Computed values

CrTaMo2O10 [P4/n, tetragonal]
functional: r2SCAN+U
largest atomic moment: 2.35 μB
magnetisation: 0.00 T
lead of parallel spins over the best other order: -8 meV per magnetic atom

Pr5Ga3 [Cm, monoclinic]
functional: DFT (r2SCAN)
remark: 4f moments left out
largest atomic moment: 0.13 μB
magnetisation: 0.01 T
size of the spin polarisation at Fermi level: 2 %
lead of parallel spins over the best other order: 20 meV per magnetic atom

Na11Nb4O16 [C2/m, monoclinic]
functional: DFT (r2SCAN)
remark: the magnetic order is undecided
largest atomic moment: 0.20 μB
magnetisation: 0.03 T
lead of parallel spins over the best other order: 1 meV per magnetic atom

MnIn23As7TeSe24 [Cm, monoclinic]
functional: r2SCAN+rVV10
remark: the magnetic order is undecided
largest atomic moment: 4.25 μB
magnetisation: 0.04 T
lead of parallel spins over the best other order: -1 meV per magnetic atom

PdGa2Ir3O12 [Cmmm, orthorhombic]
functional: DFT (r2SCAN)
largest atomic moment: 0.65 μB
magnetisation: 0.06 T
size of the spin polarisation at Fermi level: 12 %
lead of parallel spins over the best other order: -34 meV per magnetic atom

Cs2NaCrF6 [Fm-3m, cubic]
functional: r2SCAN+U
remark: the magnetic order is undecided
largest atomic moment: 2.43 μB
magnetisation: 0.21 T
lead of parallel spins over the best other order: 0.0 meV per magnetic atom

V7SiO20 [P-1, triclinic]
functional: r2SCAN+U
remark: the magnetic order is undecided
largest atomic moment: 0.38 μB
magnetisation: 0.03 T
lead of parallel spins over the best other order: 0.0 meV per magnetic atom

NbPtAl [Imma, orthorhombic]
functional: DFT (r2SCAN)
largest atomic moment: 0.48 μB
magnetisation: 0.00 T
size of the spin polarisation at Fermi level: 0.00 %
lead of parallel spins over the best other order: -11 meV per magnetic atom

GdVAs30Te16Se32 [Cm, monoclinic]
functional: r2SCAN+rVV10
remark: the magnetic order is undecided
largest atomic moment: 7.01 μB
magnetisation: 0.03 T
lead of parallel spins over the best other order: 0.0 meV per magnetic atom

Mn7VSi16O40 [P1, triclinic]
functional: r2SCAN+U
remark: the magnetic order is undecided
largest atomic moment: 4.20 μB
magnetisation: 0.04 T
lead of parallel spins over the best other order: -2.7 meV per magnetic atom

FeZrN2 [R-3m, rhombohedral]
functional: DFT (r2SCAN)
largest atomic moment: 3.54 μB
magnetisation: 0.00 T
size of the spin polarisation at Fermi level: 0.00 %
lead of parallel spins over the best other order: -36 meV per magnetic atom

CuMg6Ni11O18 [P-1]
functional: r2SCAN+U
largest atomic moment: 1.67 μB
magnetisation: 0.04 T

Rb8Mo3O12(AsO4) [P-1, triclinic]
functional: DFT (r2SCAN)
remark: the magnetic order is undecided
largest atomic moment: 0.43 μB
magnetisation: 0.02 T
lead of parallel spins over the best other order: 0.0 meV per magnetic atom

TlSr2MnMoReO12 [C2/c, monoclinic]
functional: DFT (r2SCAN)
largest atomic moment: 0.76 μB
magnetisation: 0.00 T
lead of parallel spins over the best other order: -4 meV per magnetic atom

Mn2WO6 [P4_2/mnm, tetragonal]
functional: r2SCAN+U
largest atomic moment: 3.39 μB
magnetisation: 0.00 T
lead of parallel spins over the best other order: -20 meV per magnetic atom

(H3O)PbFe5(HSO4)6(SO4)6 [P1, triclinic]
functional: r2SCAN+U
remark: the magnetic order is undecided
largest atomic moment: 4.06 μB
magnetisation: 0.06 T
lead of parallel spins over the best other order: -4 meV per magnetic atom

GdIn16VAs6Se36 [P1, triclinic]
functional: r2SCAN+rVV10
remark: the magnetic order is undecided
largest atomic moment: 6.98 μB
magnetisation: 0.04 T
lead of parallel spins over the best other order: -1 meV per magnetic atom

Mn4AlBi2Sb2 [P4_2/m, tetragonal]
functional: DFT (r2SCAN)
largest atomic moment: 3.94 μB
magnetisation: 0.86 T
size of the spin polarisation at Fermi level: 28 %
lead of parallel spins over the best other order: 28 meV per magnetic atom

MgCrN2 [C2/c, monoclinic]
functional: DFT (r2SCAN)
largest atomic moment: 1.85 μB
magnetisation: 0.63 T
size of the spin polarisation at Fermi level: 100 %

Zr6Fe9Al2Si [P6_3/mcm, hexagonal]
functional: DFT (r2SCAN)
largest atomic moment: 2.32 μB
magnetisation: 0.00 T
size of the spin polarisation at Fermi level: 0.00 %
lead of parallel spins over the best other order: -4 meV per magnetic atom

Co2Ni2Pt [I4/mmm, tetragonal]
functional: DFT (r2SCAN)
largest atomic moment: 2.08 μB
magnetisation: 1.13 T
size of the spin polarisation at Fermi level: 55 %
lead of parallel spins over the best other order: 24 meV per magnetic atom

VO2 [I4/m]
functional: r2SCAN+U
largest atomic moment: 0.80 μB
magnetisation: 0.32 T
lead of parallel spins over the best other order: 8 meV per magnetic atom

Li2MnP4O12 [Pnma, orthorhombic]
functional: r2SCAN+U
largest atomic moment: 4.22 μB
magnetisation: 0.00 T
lead of parallel spins over the best other order: -1 meV per magnetic atom

Ac2CoSi [R3m]
functional: r2SCAN+rVV10
remark: the magnetic order is undecided
largest atomic moment: 0.95 μB
magnetisation: 0.06 T
size of the spin polarisation at Fermi level: 42 %
lead of parallel spins over the best other order: 1 meV per magnetic atom